We ran GGA-PBEsol on bromine at the phosphorus position in ordered chalcopyrite ZnSnP2 (dopant: Br, 25%) and found that its calculated HOMO-LUMO gap is 0.000 eV.
We ran r²SCAN on LaRh in P2_1/m, #11 and found that its θD from elastic constants is 175.9 K.
We ran r²SCAN on chromium at the niobium position in MAX-phase Nb2GaC (site fraction 1/16) and found that its density of electronic states g(E) within roughly 0.4 eV on either side of the Fermi level is 0.422 states/eV per atom.
When aluminum at the zinc position (site 4 of 6) in MgZn3S2Se2 in P3m1, #156 (site fraction 1/18) is calculated with r²SCAN, the length of lattice vector a is 3.977 angstrom, the unit-cell edge length c is 25.83 angstrom, the average nearest-neighbor distance at the 4-coordinate dopant site is 2.376 angstrom and the relative variation of the volume per atom is 0.898 %.
When antimony at the silicon position in Fe6CoSi in P4/mmm, #123 (site fraction 1/4) is calculated with PET-OMat-S (machine-learned potential), the energy of substitution is 1.85 eV.
We ran r²SCAN on the (100) surface of ZrMoN in P4/nmm (11.2 Å film) and found that its calculated energy gap is 0.00 eV.
When aluminum at the cobalt position in fct CoPt (site fraction 1/16) is calculated with GGA-PBEsol, the density of electronic states g(E) within roughly 0.4 eV on either side of the Fermi level is 1.124 states/eV per atom, the spin polarization near EF is -55.63 %, the total spin magnetic moment of the cell is 33.13 μ_B and the maximum local spin moment is 1.903 μ_B.
When La2Mn4RhB4 in Fmmm, #69 is calculated with r²SCAN, the volume is 13.5 Å^3/atom.
We ran GGA-PBEsol on Sc5Bi4Te in I4/m, #87 and found that its E_form is -0.85 eV/atom.
When Ba3LaAu4 in P4/mmm is calculated with vdW-DF, the density of electronic states g(E) within roughly 0.4 eV on either side of the Fermi level is 0.749 states/eV per atom.
When neutral carbon on the sulfur site in V4ZnC2S in P-6m2, #187 (32-atom supercell, referenced to the pure elements) is calculated with HSE (remark: doubtful: it includes the strain energy of another functional's geometry), the formation energy is 1.15 eV.
We ran HISS on FrScSe2 in P63/mmc and found that its calculated max. energy gap near EF is 2.637 eV and its calculated HOMO-LUMO gap is 2.637 eV.
When a neutral oxygen-site vacancy (site 2 of 3) in NaSrTa2O6 in Cmmm, #65 (30-atom supercell, referenced to the pure elements) is calculated with GGA-PBEsol, the formation energy is 6.56 eV.
We ran GGA-PBEsol on CoAl2TeO8(0 1 0) in Cmmm, #65 (9.5 Å thick film) and found that its surface energy γ is 0.67 J m-2.
When LaAg3Sb2(10-10) in P-3m1, #164 (8.0 Å thick film) is calculated with PBEsol+D3 (remark: doubtful: it includes the strain energy of another functional's geometry), the surface energy γ is 1.35 J m-2.
When Co4NiAl5(1 0 1) in P4/mmm, #123 (11.0 Å thick film) is calculated with GGA-PBEsol, the surface energy γ is 2.92 J m-2.